Simulation summary

At the DFT (r2SCAN) level, NaAcW2O8 (I-4) shows a r2SCAN E_g w/o SOC of 4.87 eV.